{"formula": "CdHg2Zn2Te5", "sg": "Imm2", "case": "(010) surface, 6.7 Å film", "xc": "r2SCAN", "average nearest-neighbor distance [Å]": 2.706, "slab thickness d between the centres of the outermost atoms [Å]": 5.025, "shortest interatomic contact [Å]": 2.605}